Sc9Al6C2N13 (space group Cm) (far pair) was studied in GGA-PBEsol, where its closest separation of the C atom pair equals 4.356 Å.

Within GGA-PBE, an ordered W0.5Mo0.5C(100) slab (space group Imm2) (4.4-Å-thick slab) is found to have a DOS within ~0.2 eV of EF of 0.690 states/eV per atom.